{"formula": "N-for-O substitution in amorphous In-Ga oxide with 2 In to every 1 Ga", "case": "O site with Ga–O bonds of 1.85 and 2.23 Å and In–O bonds of 2.17 and 2.18 Å before substitution", "xc": "HSE06", "remark": "a learned potential made the glass; not checked against measurements, and a related check on crystals missed; a single hole may be bound too weakly; one site in one model", "(1+/0) CTL below the CBM [eV]": 0.47, "(0/1-) CTL below the CBM [eV]": 0.77, "(1+/0) CTL above the VBM [eV]": 1.85, "(0/1-) CTL above the VBM [eV]": 1.56}
{"formula": "amorphous InGaZnO4 of low density (5.53 g/cm³)", "case": "Ga atom (bonded to 4 O; to 5 O without the defect; 3.71 Å from the defect) at an O vacancy holding two H (charge 0; as two H on metals; the missing O was bonded to 3 In and 1 Ga; nearest metals Ga at 1.9 Å, In at 2.3 Å, In at 2.4 Å, In at 2.8 Å and In at 3.6 Å)", "xc": "r²SCAN", "remark": "not checked against measurements; a learned potential made the glass; includes a lasting rearrangement of the glass; with the core hole its sign may differ", "initial-state Ga 1s binding energy relative to the average for gallium in the defect-free film [eV]": -0.14, "change in the atom's initial-state Ga 1s binding energy on introducing the defect [eV]": -0.21}
{"formula": "Zr-doped t-HfO₂ (P42/nmc) at 25% of cation sites, with dopants filling successive neighbouring cation planes perpendicular to the polar-phase b axis", "case": "σ = 0, Hf₂₄Zr₈O₆₄ supercell", "xc": "r2SCAN+rVV10", "mean net Bader charge of Zr [e]": 2.70, "mean net Bader charge of Hf [e]": 2.74, "mean net Bader charge of O [e]": -1.36}
{"formula": "loss of CO from IrH(CO) to give IrH in the gas phase", "xc": "ωB97M-V//ωB97X-D3(BJ)", "remark": "not checked against measurements; unsure, as CCSD(T) disagrees; includes a large, rough spin-orbit shift", "BDE at 0 K [eV]": 2.09}
{"formula": "pristine Ru(0001) compared to a-SiO₂ with a surface OH density of 4.1 per nm²", "case": "initial uptake of tricarbonyl(trimethylenemethane)ruthenium after the inhibitor N,N-dimethylaniline (100 Pa; a full layer wherever it stays), 10 Pa precursor partial pressure", "xc": "transition-state theory on rev-vdW-DF2//r2SCAN+rVV10 (no better than guessing on published processes)", "remark": "this method missed its lab check on sticking probabilities; first steps on ideal surfaces, not a film's selectivity; one patch of a glass that a learned potential made; the limits are for a further step that takes 1 s or no time; the reference surface relaxed to a lower form; the slab has a lower form; this approach missed its lab check on selectivity; uptake on Ru(0001) is rough", "lower bound on the uptake rate on Ru(0001) relative to that on SiO₂ at 250 °C, as log10": -6.7, "lower bound on the uptake rate on Ru(0001) relative to that on SiO₂ at 350 °C, as log10": -5.5, "upper bound of log_10(r_Ru(0001)/r_SiO₂), r = uptake rate, at 250 °C": -4.3, "upper bound of log_10(r_Ru(0001)/r_SiO₂), r = uptake rate, at 350 °C": -1.5}
{"formula": "gas-phase reaction GeMe3(tBu) → GeMe3 + tBu", "xc": "ωB97M(2)//PBE0-D3(BJ)", "enthalpy of bond dissociation at 298 K [kJ mol⁻¹]": 311.2}
{"formula": "amorphous SiO₂ with 4.1×10¹⁴ OH/cm²", "case": "PH3 adsorbed, 1.45 nm² slab cell, gas phase at 10 Pa", "xc": "transition-state theory on r2SCAN+rVV10", "remark": "not checked against measurements; one patch of a glass that a learned potential made; the slab has a lower form", "log10 θeq of the intact molecule at 250 °C, neglecting reactions": -6.7}
{"formula": "polar o-ZrO₂ with 6.25% of the cations replaced by Y and 1.56% of the O sites left vacant as compensation", "case": "in-plane cell vectors of the polar phase's (001) plane scaled by +3% biaxial strain, own orientation of lowest energy, one special quasi-random Zr₃₀Y₂O₆₃ cell", "xc": "PBEsol", "remark": "not checked against measurements", "energy relative to the polar orthorhombic Pca2_1 film [meV per formula unit]": -22.0}